{"compound": "uncovered amorphous HfO₂ surface", "system": "reaction Hf* + TaCl5(g) → [1 Ta in Hf's place, with 1 Cl adsorbed]* + HfCl4(g) at a top Hf atom (originally bonded to 5 O), 1.19 nm² supercell", "method": "rev-vdW-DF2//r2SCAN+rVV10", "remark": "not checked against measurements; one patch of a glass that a learned potential made", "conversion energy ΔE_conv [eV]": -1.06}
{"compound": "clean hexagonal La₂O₃(0001) surface", "system": "reaction La* + SiBr4(g) → [1 Si in La's place, with 1 Br adsorbed]* + LaBr3(g) at a top La atom (originally bonded to 6 O), 1.20 nm² supercell", "method": "HSE06-D3(BJ)//r2SCAN+rVV10", "remark": "not checked against measurements", "conversion energy ΔE_conv [eV]": -1.80}
{"compound": "clean (010)-oriented β-Ga₂O₃ slab", "system": "reaction Ga* + BBr3(g) → [1 B in Ga's place]* + GaBr3(g) at a top Ga atom (originally bonded to 3 O), 1.37 nm² supercell", "method": "RPBE//r2SCAN+rVV10", "remark": "not checked against measurements; the surface is metastable, as it has a lower form", "conversion energy ΔE_conv [eV]": -3.29}
{"compound": "bare Cr₂O₃(01-12) surface", "system": "reaction Cr* + SiCl4(g) → [1 Si in Cr's place, with 1 Cl adsorbed]* + CrCl3(g) at a top Cr atom (originally bonded to 5 O), 1.32 nm² supercell", "method": "rev-vdW-DF2//r2SCAN+rVV10", "remark": "not checked against measurements", "conversion energy ΔE_conv [eV]": 0.37}
{"compound": "bare bixbyite In2O3(111)", "system": "reaction In* + TiF4(g) → [1 Ti in In's place, with 1 F adsorbed]* + InF3(g) at a top In atom (originally bonded to 5 O), 1.78 nm² cell", "method": "r2SCAN+rVV10", "remark": "not checked against measurements", "conversion energy ΔE_conv [eV]": 1.52}
{"compound": "clean anatase TiO₂(101)", "system": "reaction Ti* + 2 AlCl3(g) → [2 Al in Ti's place, with 2 Cl adsorbed]* + TiCl4(g) at a top Ti atom (originally bonded to 5 O), 1.55 nm² supercell", "method": "r2SCAN+rVV10", "remark": "not checked against measurements", "conversion energy ΔE_conv [eV]": -3.54}
{"compound": "uncovered amorphous Al₂O₃ surface", "system": "reaction Al* + NbCl5(g) → [1 Nb in Al's place, with 2 Cl adsorbed]* + AlCl3(g) at a top Al atom (originally bonded to 3 O), 1.11 nm² supercell", "method": "RPBE//r2SCAN+rVV10", "remark": "not checked against measurements; one patch of a glass that a learned potential made", "conversion energy ΔE_conv [eV]": -1.57}
{"compound": "clean monoclinic ZrO₂(-111) surface", "system": "reaction Zr* + 2 AlCl3(g) → [2 Al in Zr's place, with 2 Cl adsorbed]* + ZrCl4(g) at a top Zr atom (originally bonded to 6 O), 1.33 nm² supercell", "method": "ωB97M-V//r2SCAN+rVV10", "remark": "not checked against measurements", "conversion energy ΔE_conv [eV]": -3.21}
{"compound": "bare Cu₂O(111) surface", "system": "reaction Cu* + Al(CH3)3(g) → [1 Al in Cu's place, with 2 CH3 adsorbed]* + Cu(CH3)(g) at a top Cu atom (originally bonded to 1 O), 1.24 nm² supercell", "method": "RPBE//r2SCAN+rVV10", "remark": "not checked against measurements", "conversion energy ΔE_conv [eV]": -0.92}
{"compound": "bare MgO(100) surface", "system": "reaction Mg* + BF3(g) → [1 B in Mg's place, with 1 F adsorbed]* + MgF2(g) at a top Mg atom (originally bonded to 5 O), 1.41 nm² supercell", "method": "RPBE//r2SCAN+rVV10", "remark": "not checked against measurements", "conversion energy ΔE_conv [eV]": 2.67}
{"compound": "bare CaO(100)", "system": "reaction Ca* + TiCl4(g) → [1 Ti in Ca's place, with 2 Cl adsorbed]* + CaCl2(g) at a top Ca atom (originally bonded to 5 O), 1.37 nm² cell", "method": "r2SCAN+rVV10", "remark": "not checked against measurements", "conversion energy ΔE_conv [eV]": -2.17}
{"compound": "bare wurtzite ZnO(10-10)", "system": "reaction Zn* + BBr3(g) → [1 B in Zn's place, with 1 Br adsorbed]* + ZnBr2(g) at a top Zn atom (originally bonded to 3 O), 1.34 nm² cell", "method": "r2SCAN+rVV10", "remark": "not checked against measurements", "conversion energy ΔE_conv [eV]": -3.74}
{"compound": "Fe₂O₃(01-12) (α phase, bare surface)", "system": "reaction Fe* + TiCl4(g) → [1 Ti in Fe's place, with 1 Cl adsorbed]* + FeCl3(g) at a top Fe atom (originally bonded to 5 O), 1.35 nm² supercell", "method": "rev-vdW-DF2//r2SCAN+rVV10", "remark": "not checked against measurements", "conversion energy ΔE_conv [eV]": -0.49}
{"compound": "bare NiO(100) surface", "system": "reaction Ni* + TaCl5(g) → [1 Ta in Ni's place, with 3 Cl adsorbed]* + NiCl2(g) at a top Ni atom (originally bonded to 5 O), 1.38 nm² supercell", "method": "ωB97M-V//r2SCAN+rVV10", "remark": "not checked against measurements", "conversion energy ΔE_conv [eV]": -2.25}
{"compound": "(111)-oriented bixbyite Sc₂O₃ with a clean surface", "system": "reaction Sc* + Al(CH3)3(g) → [1 Al in Sc's place]* + Sc(CH3)3(g) at a top Sc atom (originally bonded to 5 O), 1.67 nm² supercell", "method": "HSE06-D3(BJ)//r2SCAN+rVV10", "remark": "not checked against measurements", "conversion energy ΔE_conv [eV]": 3.17}
{"compound": "amorphous SiO₂ containing 1.4 free OH per nm²", "system": "reaction Si* + 2 BCl3(g) → [2 B in Si's place, with 2 Cl adsorbed]* + SiCl4(g) at a top Si atom (originally bonded to 4 O), 1.45 nm² supercell", "method": "HSE06-D3(BJ)//r2SCAN+rVV10", "remark": "not checked against measurements; a state may be metastable; one patch of a glass that a learned potential made; the site is in a strained three-membered ring; the surface is metastable, as it has a lower form", "conversion energy ΔE_conv [eV]": -3.27}
{"compound": "bare bixbyite Y2O3(111)", "system": "reaction Y* + BBr3(g) → [1 B in Y's place]* + YBr3(g) at a top Y atom (originally bonded to 5 O), 1.94 nm² cell", "method": "ωB97M-V//r2SCAN+rVV10", "remark": "not checked against measurements", "conversion energy ΔE_conv [eV]": 0.41}
{"compound": "clean SnO₂(110) (rutile)", "system": "reaction Sn* + 2 Ga(CH3)3(g) → [2 Ga in Sn's place, with 2 CH3 adsorbed]* + Sn(CH3)4(g) at a top Sn atom (originally bonded to 5 O), 1.29 nm² supercell", "method": "RPBE//r2SCAN+rVV10", "remark": "not checked against measurements; a state may be metastable; sensitive to the slab's thickness", "conversion energy ΔE_conv [eV]": -2.47}